First-principles data

Pd5GeSb (P6_3cm); r2SCAN+rVV10; formation energy per atom: -0.45 eV atom⁻¹
Mg4CdS5 (I-4m2); r²SCAN; formation energy per atom: -1.48 eV atom⁻¹
Y4AlSe2 (Cmcm); r²SCAN; formation energy per atom: -1.28 eV atom⁻¹
ThTcGe2 (Pnma); r2SCAN+rVV10; formation energy per atom: -0.59 eV atom⁻¹
4H-Ag (P6_3/mmc); r2SCAN+rVV10; formation energy per atom: 0.00 eV atom⁻¹
Sm3Au3Sb4 (I-43d); r2SCANh; formation energy per atom: -1.05 eV atom⁻¹
Ag2PbHgTeSe3 (Cm); r2SCAN+rVV10; formation energy per atom: -0.15 eV atom⁻¹
Cu6TaNbSe8 (F-43m); r²SCAN; formation energy per atom: -0.60 eV atom⁻¹
Ca2ZnP2 (Cmc2_1); r²SCAN; formation energy per atom: -1.16 eV atom⁻¹
TiGe (Pnma); r²SCAN; formation energy per atom: -0.63 eV atom⁻¹
Ca2SiN2 (P4_2/mbc); r²SCAN; formation energy per atom: -1.19 eV atom⁻¹
SnS (Pmn2_1); r2SCAN+rVV10; formation energy per atom: -0.47 eV atom⁻¹ [measured: SnS (Pnma): formation enthalpy -23 kcal/mol]
Li3Hg3Sn (R3m); r2SCAN+rVV10; formation energy per atom: -0.31 eV atom⁻¹
Hg4CdSe5 (I-4m2); r2SCAN+rVV10; formation energy per atom: -0.33 eV atom⁻¹
MnIr5 (C2/m); r²SCAN; formation energy per atom: -0.15 eV atom⁻¹
FeCo14Ge (P4/mmm); r²SCAN; formation energy per atom: 0.02 eV atom⁻¹